According to transition-state theory on PBE0-D3(BJ), the gas-phase reaction BEt3 + NH3 → BEt2(NH2) + C2H6 (remark: not checked against measurements; the barrier from the reactants' complex may be much higher) has a log10 of the reaction frequency per molecule (s⁻¹) in 100 Pa of co-reactant at 200 °C of -6.5, a log10 of the reaction frequency per molecule (s⁻¹) in 100 Pa of co-reactant at 300 °C of -4.9 and a log10 of the reaction frequency per molecule (s⁻¹) in 100 Pa of co-reactant at 400 °C of -3.8.
At the RPBE//rev-vdW-DF2 level, atomic C adsorbed on Rh(111) precovered with 6.0 CO per nm² (1.01 nm² cell) (remark: the same calculation in rev-vdW-DF2 missed its lab check on clean surfaces) shows an energy of formation from CH₄(g) and H₂(g) of 2.05 eV and a ΔE_ads relative to the clean surface (positive = weaker adsorption) of 0.29 eV.
According to r2SCAN+rVV10, an N atom (in C8H25N4Sn; bonded to H, 2 C and Sn; donating an H bond to O) of reacted Sn(NMe2)4 (turned into C8H25N4Sn (with H from the slab, on Ga and O)) on am-InGaZnO₄ with a surface OH concentration of 6.9 per nm² (at a coverage of 0.86/nm²) (remark: one small patch, and a learned potential made the glass; the surface is metastable, as it has a lower form; other products may be lower) has a bonded N–H distance of 1.07 Å, a bonded N–C distance of 1.48 Å, a bonded N–Sn distance of 2.22 Å, a H···O distance of the donated hydrogen bond of 1.58 Å and a height above the topmost non-hydrogen atom of the adsorbate-free surface of 0.6 Å.
According to r2SCAN+rVV10, the reaction Hf(NEtMe)4 → Hf(NEtMe)3* + NEtMe* (dissociative adsorption) on clean β-Si₃N₄(0001) (surface cell area 1.50 nm²) (remark: this method missed its lab check on barriers; other bonds change too) has an Ea,rev of 0.98 eV.
According to RPBE//rev-vdW-DF2, the SiH₂I₂–TiSi₂(131) adsorption system (Strukturbericht C54 substrate, Si/Ti termination, Miller indices in the a < b < c setting) (remark: the same calculation in rev-vdW-DF2 missed its lab check on binding energies; an adsorbate has partly split; some starts fell apart, so it may be short-lived) has a Gibbs adsorption energy within the harmonic approximation at 200 °C and 10 Pa of 0.33 eV, a Gibbs adsorption energy within the harmonic approximation at 300 °C and 10 Pa of 0.59 eV and a Gibbs adsorption energy within the harmonic approximation at 400 °C and 10 Pa of 0.85 eV.
At the LAK on r2SCAN geometries level, F-43m InAs containing 2.8×10²⁰ cm⁻³ of Sn_In defects (1.56% of In sites) (periodic doping, neutral charge state, lattice vectors held at pristine r2SCAN+rVV10 values, SOC off) (remark: the same calculation in HSE06 missed its lab check; the sampled k-points may miss some valleys) shows an optical band gap widening (undoped host, same electron concentration, jellium background) of 1.149 eV, an electron effective mass from the plasma frequency (undoped host in jellium, same n) of 0.242 mₑ and an unscreened Drude plasma energy with the dopants replaced by jellium at the same free-electron density of 1.26 eV.
According to hybrid DFT (HSE06), C on O's site in monoclinic HfO2 in P21/c (in its lowest form at each charge) (remark: the supercell may bias an open shell's anisotropy; not checked against measurements) has a dΔE_f/dε for (001) in-plane biaxial strain (positive in tension), q = +3, εF = 0 at the VBM of -35 meV/% and a slope of defect formation energy vs. tensile strain, uniaxial stress along [100], charge +3, Fermi level at the valence band edge of 55 meV/%.
According to optB88-vdW//rev-vdW-DF2, the reaction Al(C2H5)(Cp)* → Al(Cp)* + C2H5* on Al/Co-terminated CoAl(110) (remark: this method puts whole depositions too far uphill) has a reaction energy E_rxn, non-interacting separate adsorbates of 0.32 eV.
At the DFT (r2SCAN) level, an O atom (bonded to 1 In and 2 Zn; 3.03 Å from the defect) at an O vacancy (charge +2; the missing O was bonded to 3 In and 1 Zn; nearest metals In at 2.4 Å, In at 2.5 Å, Zn at 2.7 Å, In at 2.9 Å and Zn at 3.1 Å) in amorphous In-Ga-Zn oxide (In:Ga:Zn = 5:1:6) (remark: such values missed their lab check; a learned potential made the glass; the sign means little, as η is near 1) shows a C_Q(¹⁷O) of -3.65 MHz and a quadrupole asymmetry parameter η of 0.98.
According to LC-ωPBE-D3(BJ)/SMD//B3LYP-D4, aqueous-phase scission of the aluminum–nitrogen bond in Al(OH)₂(H₂O)-NHAl(OH)₂(H₂O) (a molecular model for AlN) by H₃PO₄ (3 extra explicit H2O, [etchant] = 1 M, incoming ligand coordinates to the metal first) (remark: this method missed its lab check; the change with temperature is unreliable; the metal has fewer neighbors than in many solids, so may react far more easily than its film; the metal may hold too few waters; ωB97M-V's barriers on metals are below measured ones; forms with a further bridge, which can be much lower, were left out) has a decadic logarithm of the Eyring–Polanyi rate per bond in s⁻¹ at 80 °C with etchant at 1 mol dm⁻³ of 4.5 and a decadic logarithm of the Eyring–Polanyi rate per bond in s⁻¹ at 160 °C with etchant at 1 mol dm⁻³ of 6.3.
According to r2SCAN+rVV10//rev-vdW-DF2, the reaction TiCp2* → Ti(cyclo[CCHCHCHCH])(Cp)* + H* on N/Ti-terminated TiN(100) (remark: this method puts whole depositions too far uphill) has a reaction energy E_rxn, non-interacting separate adsorbates of 0.03 eV.
According to HSE06 ΔSCF on r2SCAN geometries, the complex formed by Bi on a lattice site and F in an interstitial position (Bi_Si–Fᵢ) in diamond cubic elemental silicon in Fd3̄m, #227 (charge 0, atom: Bi with 4 Si at 2.62 to 2.75 Å, part of the defect) (remark: such values missed their lab check, which had only other elements; one k-point can split like atoms by about 0.3 eV; the frozen core may make Bi's shifts too large) has a Bi 4f core-level binding energy shift relative to substitutional Bi on the Si site in charge state +1 of -0.64 eV.
At the rev-vdW-DF2//r2SCAN+rVV10 level, the etch step (*O)2SiF2 + HF(g) + H2O(g) → (*O)SiF3 + *OH + H2O(g) (HF breaking the Si-O back bond, with H2O as the proton's relay) on hydroxylated α-quartz SiO₂(0001) surface with a geminal silanol density of 9.7 OH/nm² (surface unit cell of 1.44 nm²) (remark: not checked against measurements; a better way to the gas may need less) shows an energy to desorb the gaseous product of 0.58 eV.
At the ωB97M-V/SMD//B3LYP-D4 with no outer waters level, [RuO(NH₃)(H₂O)₄]2+ (solvent: water) (oct., spin mult. 3) shows a highest occupied orbital eigenvalue εH of -9.771 eV, a lowest unoccupied molecular orbital (LUMO) energy (state may be diffuse) of -0.730 eV, a ΔE_solv (continuum model) of -1019.5 kJ/mol and a molecular dipole moment referenced to the center of mass of 14.15 D.
At the rev-vdW-DF2 level, the surface reaction CH₃C(C)C(CH₂)O* + O* ⟶ CH₃C(C)C(CH)O* + OH* on the Ru(0001) slab shows a dTS(C-H), breaking bond of 1.51 Å, a H-O separation at the saddle point for the nascent bond of 1.14 Å, an absolute value of the transition-state imaginary frequency, frozen slab of 1092 cm-1, a Q_ads^TS (Bader, net) of -1.64 e and a zero-point energy contribution to the forward activation barrier of -0.18 eV.
According to DFT (r2SCAN), Na in an interstitial position (Naᵢ) in CuAu-I ordered In₀.₅Ga₀.₅As in P4̄m2, #115 (ordered alloy, lowest-energy configuration along the migration path) (remark: a rival form or path lies close; not checked against measurements) has a lowest principal value of the elastic dipole tensor for q = +1, EF = E_VBM (positive = expansive) of 4.6 eV, an intermediate principal value of the elastic dipole tensor (positive = expansive) for charge state +1, Fermi level at the VBM of 8.0 eV and a maximum eigenvalue of the elastic dipole tensor Pij for q = +1 and EF = E_VBM (positive = expansive) of 8.0 eV.
At the DFT (r2SCAN) level, a Zn atom (bonded to 5 O; to 4 O without the defect; 3.00 Å from the defect) at an O vacancy (charge 0; the missing O was bonded to 2 Ga and 1 Zn; nearest metals Ga at 1.3 Å, Ga at 1.3 Å, Zn at 3.0 Å, Zn at 3.0 Å and Zn at 3.5 Å) in amorphous InGaZnO_x (In/Ga/Zn molar ratio 1/3/6) (remark: not checked against measurements; a learned potential made the glass; includes a lasting rearrangement of the glass; with the core hole its sign may differ) shows an initial-state Zn 1s core-level binding energy shift relative to the Zn average in the defect-free film of 0.39 eV and a change in the atom's initial-state Zn 1s binding energy on introducing the defect of 0.36 eV.
According to RPBE//r2SCAN+rVV10, the etch reaction ZrF4(s) + 4 NH3(g) → Zr(NH2)4(g) + 4 HF(g) of ZrF₄ in its bulk form in C2/c (remark: only r2SCAN+rVV10 has a lab check's verdict) has a ΔE_rxn per atom removed (overall reaction) of 5.66 eV.
According to B3LYP-D4/C-PCM with 12 explicit outer waters, the aqueous [Ag(C₂H₃O₂)(H₂O)₂] complex (T-shaped, singlet, ligand bound by 1 carboxyl O; ligand, in any protonation state: acetate) has an average distance from silver to the coordinated carboxyl oxygen of 2.220 Å, a mean Ag–O(H2O) bond length of 2.360 Å, a no. of H-bonds donated to outer H₂O of 4 and a H-bond count with outer waters (solute as acceptor) of 5.
According to HISS + transition-state theory with r2SCAN prefactors, O-vacancy defect in a-In-Ga-Zn-O of metal composition In:Ga:Zn = 5:1:3 (atomic) (averaged across samples) (remark: a learned potential made the glass; not checked against measurements) has a trap-limited defect diffusivity at 100 °C as log10(D in cm²/s), EF at the CBM, trapping in charge state 0 of -21.7, a trap-limited defect diffusivity at 200 °C as log10(D in cm²/s), EF at the CBM, trapping in charge state 0 of -17.4, a trap-limited defect diffusivity at 300 °C as log10(D in cm²/s), EF at the CBM, trapping in charge state 0 of -14.6 and a trap-limited defect diffusivity at 400 °C as log10(D in cm²/s), EF at the CBM, trapping in charge state 0 of -12.6.
According to DFT (PBEsol), a 2-atom Ti cluster on bare GaAs(110) (lowest form found, including any reaction with the surface) (remark: the same calculation in r2SCAN+rVV10 missed its lab check; it reacts with the surface, and a lower structure may well be missing) has an average adatom–adatom binding energy per atom of the cluster, isolated-adatom reference (positive = attractive) of 0.64 eV, an energy per atom relative to the bulk metal of 0.74 eV and a binding energy per atom relative to free atoms (positive = bound) of 5.08 eV.
According to DFT (r2SCAN), elemental iodine in Immm, #71 (structure optimized with r2SCAN, axes chosen so that c > b > a) (remark: without dispersion, so weakly bound layers or chains may lie too far apart; the lattice has imaginary phonons at 295 K in one or more functionals) has an areal ballistic conductance for transport normal to the (001) plane of 0.0268 ×10¹⁵ S/m², an areal ballistic conductance for transport normal to the (100) plane of 0.722 ×10¹⁵ S/m², an areal ballistic conductance for transport normal to the (010) plane of 0.311 ×10¹⁵ S/m², an areal ballistic conductance for transport normal to the (110) plane of 0.635 ×10¹⁵ S/m², an areal ballistic conductance for transport normal to the (101) plane of 0.674 ×10¹⁵ S/m² and an areal ballistic conductance for transport normal to the (011) plane of 0.279 ×10¹⁵ S/m².
According to PBEsol + harmonic transition-state theory on rescaled r2SCAN geometries and vibrations, F diffusing interstitially in ScAl in Pm3̄m, #221 (exposed to HF and H₂ at 1 bar each, extrapolated from infinite dilution, ignoring compound formation) (remark: not checked against measurements; beyond the dilute limit, so only a formal value) has a common logarithm of the permeability coefficient in atoms per metre per second at 100 °C of 6.1.
At the PBE0-D3(BJ)//ωB97X-D3(BJ) level, the gas-phase dissociation SiH2(SMe) → SiH2 + SMe (remark: not checked against measurements) shows a BDE(0 K) of 2.91 eV.